Simulation summary

[r²SCAN+U, by a search for non-collinear orders] rutile manganese(II) fluoride (P42/mnm, no. 136): net magnetisation with non-collinear spins allowed = 0.00 μB per formula unit
[DFT-PBE] rhombohedral Zr2B2H3 (R-3m, no. 166): heat of formation = -0.56 eV/atom
[DFT-r2SCAN] tetragonal calcium superoxide (Ca(O2)2) (I4/mcm, no. 140): volume = 12.9 Å^3/atom
[r²SCAN+rVV10] trigonal Cs4Fe2O3S2 (P-3m1, no. 164): maximum atomic magnetic moment μ_max = 3.41 μB, net magnetization = 0.00 T, E(lowest non-FM order) − E(FM) = -431 meV per magnetic atom
[DFT-r2SCAN] cubic Fe7Ni (Im-3m, no. 229): ρ_calc = 8.04 g cm⁻³, formation energy with respect to competing phases = 2 meV/atom, cohesive energy = 4.71 eV/atom, density of states at the Fermi energy = 0.30 per eV per atom
[DFT-r2SCAN] tetragonal Li4BN2(N3) (P4/mmm, no. 123): ρ_calc = 1.46 g cm⁻³, formation energy with respect to competing phases = 47 meV/atom, cohesive energy = 4.26 eV/atom
[r²SCAN+rVV10] orthorhombic NaTlPo (Pnma, no. 62): volume = 32.9 Å^3/atom
[r²SCAN+U] CrOsO4 (P21212): volume = 10.2 Å^3/atom
[DFT-r2SCAN] CsTi2Te3 (P4/mmm) (remark: the magnetic order is undecided): maximum atomic magnetic moment μ_max = 1.24 μB, net magnetization = 0.16 T, modulus of the electron spin polarization P(E_F) = 82 %, E(lowest non-FM order) − E(FM) = 1 meV per magnetic atom
[r²SCAN+rVV10] monoclinic GaF3·2H2O (C2/m, no. 12): net spin moment = 0.00 Bohr magnetons per atom
[DFT-r2SCAN] cubic NaLu3CO3 (Pm-3m, no. 221): net spin moment = 0.00 Bohr magnetons per atom
[spin-polarised G0W0 from r²SCAN (with PBEsol+U's spin-orbit coupling added)] trigonal CdNi2O3 (P-3m1, no. 164), start: r²SCAN: G0W0 quasiparticle band gap including spin-orbit coupling (r2SCAN starting point) = 1.39 eV, energy separation between spin-up and spin-down conduction band minima from single-shot GW on r2SCAN with SOC = 0.00 eV, energy of the lowest unoccupied d level above the conduction band minimum (G0W0 on r2SCAN, with SOC) = 2.04 eV
[DFT-r2SCAN] SnS2 (Fd-3m): ρ_calc = 4.27 g cm⁻³, cohesive energy = 3.54 eV/atom; vs observed: SnS2 (P-3m1): cohesive energy = 3.49 eV per atom (heats of formation); SnS2 (hexagonal, P-3m1): density = 4.51 g/cm³
[PBE+U] MnV2O5 (P-1): ρ_calc = 3.87 g cm⁻³
[DFT-r2SCAN] hexagonal CaGaSn (P63/mmc, no. 194): modulus of rigidity (G) = 33.5 GPa, elastic modulus (E) = 81 GPa
[r²SCAN+rVV10] triclinic Re3Se3SBr (P-1, no. 2): volume = 23.2 Å^3/atom
[a fit to the RPA's screening (on r²SCAN's bands)] hexagonal KBiCl2F6 (P63/mmc, no. 194): inverse screening length = 1.32 Å⁻¹
[DFT-r2SCAN] monoclinic Ni2AlSi (P21, no. 4): volume = 11.5 Å^3/atom
[DFT-HSE06] rhombohedral Bi2Sn2Ge5Te10 (R3m, no. 160): calculated bandgap energy = 0.44 eV
[r²SCAN+U] orthorhombic Fe2B3O7(OH) (Fmm2, no. 42): ρ_calc = 4.17 g cm⁻³
[DFT-r2SCAN] CaNp2O6 (C2/c) (remark: the magnetic order is undecided): maximum atomic magnetic moment μ_max = 1.77 μB, net magnetization = 0.40 T, E(lowest non-FM order) − E(FM) = 0.0 meV per magnetic atom
[DFT-r2SCAN] Ca2Au3Ga3Ge2 (P-4m2): calculated bandgap energy = 0.00 eV
[DFT-r2SCAN] rhombohedral CrZnSbTe (R3m, no. 160): volume = 25.3 Å^3/atom
[DFT-r2SCAN] BaSnMo2O6 (R3m): volume = 13.2 Å^3/atom
[r²SCAN+rVV10] monoclinic Cu(OH)Cl (P21/c, no. 14): ρ_calc = 3.85 g cm⁻³, formation energy with respect to competing phases = -8 meV/atom, cohesive energy = 3.58 eV/atom; vs observed: Cu(OH)Cl (hexagonal): density = 3.78 g/cm³
[DFT-HSE06] Ba3GaSb3 (Pnma): calculated bandgap energy = 0.83 eV
[DFT-PBE] Ti3Mo3Si2 (R32): net spin moment = 0.00 Bohr magnetons per atom
[DFT-r2SCAN] orthorhombic CoOsBe (Imma, no. 74): bulk modulus K = 306 GPa
[HSEsol] PbFCl-type bismuth oxybromide: net spin moment = 0.00 Bohr magnetons per atom
[r²SCAN+U] Mg2MnWO6 (R3): ρ_calc = 5.88 g cm⁻³, formation energy with respect to competing phases = 31 meV/atom
[r²SCAN+rVV10] Zr2PTe2 (R-3m): calculated bandgap energy = 0.00 eV
[r²SCAN+rVV10] tetragonal Cs7Sn2I8Br3 (P4/mmm, no. 123): heat of formation = -1.44 eV/atom